Simulation summary

Q: What does vdW-DF give for WNi$_{7}$ (P-6m2, #187) (remark: doubtful: it includes the strain energy of another functional's geometry)?
A: The E$_{f}$ is 0.02 eV atom⁻¹.

Q: What does LDA give for ordered ZrSe$_{1.6}$Te$_{0.4}$ (P3m1, #156)?
A: The calculated bandgap is 0.00 eV.

Q: What does HSE06 give for Au$_{2}$Ga$_{2}$S$_{3}$Te (C2, #5)?
A: The calculated bandgap is 1.62 eV.

Task: estimate the PBEsol+SOC result for EuLiP (P6$_{3}$/mmc, #194).
Answer: magnetization M 2.32 μB/atom

Task: estimate the OFR2 result for MgCrMn$_{2}$B$_{4}$ (Pmmm, #47).
Answer: E$_{f}$ -0.33 eV atom⁻¹

Q: What does r²SCAN give for PbSnZnSe$_{3}$ (Imm2, #44)?
A: The DOS near E$_{F}$ (about ±0.2 eV) is 0.054 states/eV per atom.

Q: What does GGA-PBEsol give for HfZrAg (I4mm, #107)?
A: The DOS near E$_{F}$ (about ±0.4 eV) is 0.654 states/eV per atom and the E − E(P4/mmm ordering) is -1.653 meV atom⁻¹.

Task: estimate the HSE06 result for CaTiH$_{6}$ (R-3, #148).
Answer: calculated direct gap E$_{g}$,dir 0.178 eV

Task: estimate the HSE06 result for BaIr (Cmcm) (remark: doubtful: it includes the strain energy of another functional's geometry).
Answer: E$_{f}$ -0.24 eV atom⁻¹

Q: What does GGA-PBEsol give for PuRh$_{2}$Si$_{2}$ (I4/mmm, #139) ((100) in-plane biaxial strain of +1%) (remark: not the ground state)?
A: The average volume per atom is 16.2 Å³/atom.

Q: What does rigid-ion Morse (force field) give for post-perovskite Fe2O3 (Cmcm) (-1.2% biaxial strain in the (010) plane)?
A: The strain energy per atom is 3.857 meV atom⁻¹ and the direction-averaged in-plane stress σ$_{ip}$ (positive for tension) is -5.845 GPa.

Q: What does r²SCAN give for Ca$_{4}$ZnS$_{5}$ (R-3m, #166) (lattice fixed to that of Ca$_{4}$ZnSe$_{5}$)?
A: The calculated direct gap E$_{g}$,dir is 2.663 eV.

Q: What does GGA-PBEsol give for Ba2SnBi2 (Cmc21)?
A: The average volume per atom is 38.5 Å³/atom.

Q: What does r²SCAN give for CuCPS (Cm, #8)?
A: The mass per unit volume is 2.985 g/cm³, the mean NN distance is 1.762 Å, the cell parameter a is 12.96 Å, the cell parameter along the b axis is 8.106 Å, the cell parameter along the c axis is 6.595 Å and the conventional-cell β is 117.1 °.

Task: estimate the WC result for Li$_{2}$Ta$_{2}$SeTe$_{3}$ (P3m1, #156) (4 GPa).
Answer: orientationally averaged effective hole mass (harmonic average) 0.767 m_0

Task: estimate the GGA-PBEsol result for Be$_{2}$Cd$_{3}$SSe$_{4}$ (Imm2, #44).
Answer: total (electronic + ionic) dielectric constant 9.9

Q: What does r²SCAN give for PuNi$_{2}$Si$_{2}$ (I4/mmm, #139)?
A: The magnetization M is 0.02 μB/atom.

Q: What does rVV10 give for C$_{6}$H$_{5}$ClN$_{2}$ (P-1, #2) (remark: without LO-TO splitting)?
A: The highest Γ-point phonon frequency is 3156 1/cm.

Q: What does HSE06 give for LaCu$_{2}$Ga (P6$_{3}$/mmc, #194) (remark: doubtful: it includes the strain energy of another functional's geometry)?
A: The E$_{f}$ is -0.37 eV atom⁻¹.

Task: estimate the MACE-MPA-0 (machine-learned potential) result for Ga$_{4}$N$_{2}$AsSb (P3m1, #156) (remark: without LO-TO splitting).
Answer: highest Γ-point phonon frequency 490 1/cm

Task: estimate the r²SCAN result for WNi (Pmma, #51) (remark: without LO-TO splitting).
Answer: highest Γ-point phonon frequency 253 1/cm

Q: What does rVV10 give for C$_{2}$H$_{8}$N$_{2}$ (P2$_{1}$/c, #14) (4 GPa)?
A: The CBM effective mass is 0.58 m_0.

Task: estimate the LAK result for TiGe$_{2}$SiO$_{8}$ (Cmmm, #65).
Answer: CBM effective mass 1.55 m_0

Q: What does GGA-PBEsol give for Ta4PdCu (P4/mmm) (remark: doubtful)?
A: The DOS near E$_{F}$ (about ±0.2 eV) is 0.988 states/eV per atom.

Task: estimate the r²SCAN result for SnSi$_{2}$O$_{6}$ (C222, #21) ((001) plane strained biaxially by +2.4%, remaining dimensions unchanged).
Answer: mean NN distance 1.661 Å, minimum distance from O to its nearest neighbors 1.625 Å and longest center-to-vertex distance in the O coordination polyhedron 1.628 Å

Q: What does HSE12 give for AlB$_{2}$ (aluminium diboride) (P6/mmm, #191)?
A: The calculated bandgap is 0.00 eV.

Q: What does sX-LDA give for C$_{6}$H$_{16}$Al$_{2}$Cl$_{4}$N$_{2}$ (P-1, #2)?
A: The calculated bandgap is 6.36 eV.

Task: estimate the PBEsol+DMFT result for La2PdZnO6 (R-3).
Answer: calculated bandgap 2.23 eV

Task: estimate the r²SCAN result for 3R-copper(I) gallium oxide (+1.5% strain applied along the [11-20] axis) (remark: doubtful: two programs disagree under PBEsol).
Answer: orientationally averaged effective hole mass (harmonic average) 1.528 m_0

Q: What does r²SCAN give for Cd$_{2}$Mn$_{2}$SSe$_{3}$ (P1, #1) (-1.2% strain applied along the [001] axis)?
A: The longest center-to-vertex distance in the S coordination polyhedron is 2.557 Å and the average transverse strain is 0.431 %.

Q: What does GGA-PBEsol give for TiNi$_{3}$Si$_{2}$ (P-6m2, #187) (lattice fixed to that of VNi$_{3}$Si$_{2}$)?
A: The calculated bandgap is 0.00 eV.

Task: estimate the MACE-MPA-0 (machine-learned potential) result for Cs$_{4}$TiO$_{4}$ (cesium orthotitanate) (C2/m, #12) (remark: doubtful: it relaxed to a cell whose proportions differ from the given one's by over 8%).
Answer: lowest zone-center optical phonon frequency (negative if imaginary) -209.1 1/cm